Calculated properties

With r2SCAN+D3(BJ), we obtain for a sheet of HfZrS2Te2 in P2/m (1 layer) (remark: doubtful) a work function φ of 5.1 eV.
With DFT (r2SCAN), we obtain for Fe3RhCo2 (110) in P4/mmm (6.0 Å thick film) a work function φ of 4.9 eV.
Calculations on a (001) surface slab of CoNi2 (approx. thickness 10 Å, Si instead of the outermost Ni) with HSE03 (remark: doubtful) yield a work function φ of 4.2 eV.
Calculations on the (100) surface of UBC in Cmcm (3.6 Å film) with PBEsol+SOC yield a work function φ of 3.3 eV.
With DFT (r2SCAN), we obtain for Zr2TiSi2 (100) in P4/mbm (10.2 Å thick film) a work function φ of 3.4 eV.
Calculations on V9Mo2 (110) in C2/m (4.0 Å thick film) with DFT (r2SCAN) yield a work function φ of 4.0 eV.
Calculations on Au8Ag (110) in I4/mmm (18.3 Å thick film) with DFT (LDA) yield a work function φ of 5.2 eV.
With optB88-vdW, we obtain for Ti2W (110) in I4/mmm (6.8 Å thick film) a work function φ of 4.7 eV.
With DFT (r2SCAN), we obtain for YCu4Al2 (101) in I4/mmm (7.9 Å thick film) a work function φ of 4.8 eV.
With HSEsol, we obtain for the (110) surface of Sc4HfPd5 in P4/mmm (9.2 Å film) a work function φ of 3.6 eV.
Calculations on CaHf4Zn5 (101) in P4/mmm (13.0 Å thick film) with DFT (r2SCAN) yield a work function φ of 3.8 eV.
Calculations on the (11-20) surface of SrPdP in P-6m2 (8.2 Å film) with r2SCAN+D3(BJ)-ATM+SOC yield a work function φ of 3.4 eV.
Calculations on a (010) surface slab of ordered Sr0.5Ca0.5Ga (~8 Å thick, indexed on the ordered crystal's axes) with vdW-DF-C09 yield a work function φ of 2.0 eV.
With hybrid DFT (HSE06), we obtain for the (101) surface of HfCuGeSi in P4/nmm (10.3 Å film) a work function φ of 4.9 eV.
With hybrid DFT (HSE06), we obtain for a (111) slab of copper germanide (Cu3Ge) in Pm-3m (14.8 Å thick film) a work function φ of 4.7 eV. When Cu3Ge (Pmmn) is measured, the work function is 4.47 eV (epitaxial film on sapphire, average value, Kelvin probe force microscopy).
Calculations on the (110) surface of Ti5In4 in I4/mmm (14.3 Å film) with DFT (LDA) yield a work function φ of 4.6 eV.
Calculations on La2PtGa (100) in P21/m (17.1 Å thick film) with DFT (r2SCAN) yield a work function φ of 3.2 eV.
Calculations on the (11-20) surface of CoPdNi2 in P-6m2 (5.1 Å film) with vdW-DF-C09 yield a work function φ of 4.4 eV.
With HSE06+D3(BJ), we obtain for a two-dimensional (2D) nanosheet of ZrVSe4 in P2/m (layer count 1) a work function φ of 6.1 eV.
With DFT (r2SCAN), we obtain for orthorhombic MnNiGe (010) in Pnma (3.6 Å thick film) a work function φ of 4.5 eV.
Calculations on the (010) surface of Au3AgSn2 in Cmcm (7.6 Å film) with DFT (r2SCAN) yield a work function φ of 4.1 eV.
Calculations on La2Sc (10-10) in R32 (7.1 Å thick film) with DFT-PBEsol yield a work function φ of 2.9 eV.
Calculations on the (010) surface of Nb2WRuO8 in Cmmm (3.4 Å film) with DFT (r2SCAN) (remark: doubtful: a missing or small moment may come from starting with too little spin, or none) yield a work function φ of 6.6 eV.
With r2SCAN+D3(BJ), we obtain for ordered Hf0.5Zr0.5N (100) in Pmmn (14.1 Å thick film) a work function φ of 3.9 eV.
Calculations on NbRh5 (100) in Cmmm (7.7 Å thick film) with DFT (r2SCAN) yield a work function φ of 4.7 eV.
With rMS-RPBEl, we obtain for HfZr2 (10-10) in P6/mmm (17.1 Å thick film) a work function φ of 3.1 eV.
With r2SCAN+rVV10, we obtain for LiTiFePt (110) in F-43m (8.3 Å thick film) (remark: doubtful) a work function φ of 3.7 eV.
With DFT-PBEsol, we obtain for BaSrPdAl (11-20) in R3m (8.8 Å thick film) a work function φ of 2.9 eV.
Calculations on the (001) surface of Ca8Y in I4/mmm (8.2 Å film) with DFT-PBEsol yield a work function φ of 2.7 eV.
With r2SCAN+SOC, we obtain for Ti4TaRu5 (101) in P4/mmm (12.0 Å thick film) a work function φ of 3.7 eV.
Calculations on a (0001) surface slab of MgAg3 (approx. thickness 7 Å, Cu instead of the outermost Ag) with hybrid DFT (HSE06) yield a work function φ of 3.9 eV.
Calculations on Rh2ZnGe (110) in P4/mmm (6.4 Å thick film) with DFT-PBEsol yield a work function φ of 4.8 eV.